Simulation summary

At the HSE06-D3(BJ)//r²SCAN+rVV10 level, the etch step (*O)2SiF2 + HF(g) + NH3(g) → (*O)SiF3 + *OH + NH3(g) (HF breaking the Si-O back bond, with NH3 as the proton's relay; once the site has reacted with 1 HF) on low quartz SiO2(10-10) with 7.6 vicinal silanols per square nanometre (cell area 1.31 nm²) (remark: r2SCAN+rVV10 missed its lab check on barriers; a lower path may exist; a proton is already shared or passed in the adsorbed state) shows an Ea (from the adsorbed state) of 1.18 eV.